Computed values

compound, space group, system, theory, remark, result
RhGeO4, Cmmm, +1% uniaxial strain along [010], DFT (PBEsol), -, "density of states within about 0.2 eV of the Fermi level 0.493 states/eV per atom; energy relative to the unstrained cell 1.648 meV/atom; uniaxial stress, positive in tension 5.046 GPa"
V4Pt, R-3m, -, DFT (PBEsol), -, density of states within about 0.2 eV of the Fermi level 1.014 states/eV per atom; shear modulus (Hill average) 89.33 GPa; Young's modulus (Hill average) 237.2 GPa; elastic constant C11 337.2 GPa; elastic constant C12 197.3 GPa; elastic constant C13 158.1 GPa
titanium monoselenide (TiSe), P-6m2, in the TiS lattice, DFT-LDA, -, density of states within about 0.2 eV of the Fermi level 0.186 states/eV per atom; mean Fermi velocity 2.407 10⁵ m/s
YTa2Ge2, I4/mmm, -, r2SCAN meta-GGA, "doubtful: the average over energy may be far from the value at the Fermi level itself, and can even change the other way", density of states within about 0.2 eV of the Fermi level 0.268 states/eV per atom
LaAgZnAl2, I-4m2, -, r2SCAN meta-GGA, -, "density of states within about 0.2 eV of the Fermi level 0.383 states/eV per atom; Drude plasma energy (mean over directions) 5.377 eV; Drude plasma energy (in the basal plane) 5.131 eV; Drude plasma energy (along c) 5.838 eV; resistivity times mean free path, ρλ (mean over directions) 13.84 10⁻¹⁶ Ω m²; resistivity times mean free path, ρλ (in the basal plane) 15.29 10⁻¹⁶ Ω m²"
HfAu2, P6/mmm, -, HSE06 hybrid DFT, -, density of states within about 0.2 eV of the Fermi level 0.378 states/eV per atom; mean Fermi velocity 7.607 10⁵ m/s
YZrCu2, Fm-3m, -, r2SCAN meta-GGA, -, "density of states within about 0.2 eV of the Fermi level 1.012 states/eV per atom; mean Fermi velocity 2.973 10⁵ m/s; spin polarisation near the Fermi level 44.23 %; largest spin moment on one atom 0.409 μB; Drude plasma energy (mean over directions) 4.741 eV; resistivity times mean free path, ρλ (mean over directions) 9.924 10⁻¹⁶ Ω m²"
Pd7Zn, Fm-3m, in the Au7Zn lattice, MS0, -, density of states within about 0.2 eV of the Fermi level 1.602 states/eV per atom